Computed values

compound, space group, case, functional, remark, result
tetragonal NbMo4N4, #87, -, PBEsol+DMFT, -, max. long-lived d moment (PM state) 0.096 μ_B; maximum instantaneous local moment of a d shell 1.684 μ_B; quasiparticle mass enhancement 1.131
trigonal Ga2ZnPt2, #164, -, PET-OMat-S (machine-learned potential), -, enthalpy of formation -0.58 eV/atom
orthorhombic La2LiO3H, #71, +1.5% shear strain between [100] and [010], HSE06, -, computed energy band gap 3.18 eV
tetragonal silicon carbide (SiC), #115, +0.5% biaxial strain in the (001) plane, MEAM (force field), -, E_strain 0.815 meV per atom; average of the two in-plane principal stresses (tension taken as positive) 2.492 GPa
orthorhombic Au3Y2Si, #25, +1% biaxial strain in the (100) plane, vdW-DF-C09, -, computed energy band gap 0.00 eV
cubic CoLaBa2O6, #225, +1% biaxial strain in the (001) plane, vdW-DF2, -, magnetic moment per atom 0.20 μB per atom
Ba2Zn2Sn, C2/c, -, r2SCAN, -, electronic density of states near the Fermi level (within about 0.2 eV) 0.599 states/eV per atom
trigonal Ti2Mo2S3Te5, #156, -, rVV10, -, volume per atom 24.0 Å^3/atom
tetragonal BiCoSr2O6, #87, -, LDA, doubtful: it includes the strain energy of another functional's geometry, enthalpy of formation -2.12 eV/atom
monoclinic PdNiCo3Fe5, #8, +1.5% uniaxial strain along [010], PBEsol, -, longest Pd bond length in the first coordination shell 2.870 Å; mean transverse strain ε_trans -0.481 %
Sc2BiSbTe6, Cm, -, HSE06+D3(BJ), -, computed minimum direct band gap 1.012 eV; reciprocal of the direction-averaged inverse hole effective mass 0.449 m₀
tetragonal Al2InMn, #139, -, LDA, -, volume per atom 15.0 Å^3/atom